Computed values

With r²SCAN, we obtain for an O atom (bonded to 3 Ga; 2.36 Å from the defect) at an O vacancy (charge 0; the missing O was bonded to 3 Ga; nearest metals Ga at 1.5 Å, Ga at 1.5 Å, Ga at 2.4 Å, Ga at 3.0 Å and Ga at 3.0 Å) in amorphous indium gallium oxide with an atomic In:Ga ratio of 1:2 (remark: such values missed their lab check; a learned potential made the glass) a ¹⁷O quadrupolar coupling constant C_Q of 6.36 MHz and an asymmetry parameter of the nuclear quadrupole interaction of 0.41.
With r2SCAN-D4/SMD//B3LYP-D4, we obtain for the aqueous cleavage of the Ge-N bond of GeF3-NH2 (a cluster model of the oxidised surface of a nitride of Ge) by F⁻ (3 further explicit waters, etchant at 1 mol/L, associative path) (remark: this method missed its lab check; the change with temperature is unreliable) a decadic logarithm of the Eyring–Polanyi rate per bond in s⁻¹ at 80 °C with etchant at 1 mol dm⁻³ of 1.9.
Calculations on a bilayer of GaSe-type Ga2SeTe (Se-Ga-Ga-Te from the bottom) on GaSe-type Ga2SeTe (Te-Ga-Ga-Se from the bottom) midway between AbbA BccB and AbbA CaaC stacking (sites lettered from the bottom, anions in capitals) with rev-vdW-DF2 in Quantum ESPRESSO on VASP's geometries (remark: not checked against measurements; sensitive to the choice of valence shells) yield a total energy minus that of the AbbA BccB stacking sequence of 16.37 meV per unit cell.
Calculations on a Ga atom (bonded to 4 O; 2.29 Å from the defect) at interstitial H (charge -1; as a hydroxyl; nearest metals Ga at 2.3 Å, Zn at 2.5 Å, Ga at 2.5 Å, Ga at 2.8 Å and Zn at 3.0 Å) in amorphous 1:1:2 indium-gallium-zinc oxide with HSE06 on r2SCAN geometries (remark: such values missed their lab check; a learned potential made the glass; metals trap two of the electrons, and in HSE06 such forms are almost never as stable as charge +1; includes a lasting rearrangement of the glass) yield a nuclear quadrupole coupling constant C_Q of ⁷¹Ga of 12.2 MHz.